DFT results

Crystal & Space group & Case & Functional & Result \\
\hline
NiHg$_3$Cs$_2$O$_6$ & R-3, rhombohedral & temperature: 300 & Boltzmann equation in PET-MAD, on a structure that the potential relaxed and DFT didn't & average phonon thermal conductivity at room temperature from Boltzmann transport with an ML potential 1.55 W m⁻¹ K⁻¹; phonon thermal conductivity in the direction of highest conductivity at room temperature from Boltzmann transport calculations with an ML potential 2.33 W m⁻¹ K⁻¹; min. principal κ$_L$ (300 K, BTE, MLIP) 1.16 W m⁻¹ K⁻¹; lattice thermal conductivity anisotropy ratio κ$_{max}$/κ$_{min}$ at room temperature (BTE, machine-learned potential) 2.01; orientation-averaged phonon thermal conductivity at room temperature excluding phonon-isotope scattering (BTE with MLIP force constants) 1.55 W m⁻¹ K⁻¹; mode-averaged relative phonon linewidth ⟨Γ/ω⟩ (MLFF + BTE, 300 K) 2.59 % \\
BiAgOS & P4/nmm, tetragonal & - & r2SCAN+rVV10 & ρ$_{calc}$ 8.63 g/cm3; energy relative to competing phases 8 meV/atom; atomization energy per atom 3.66 eV/atom \\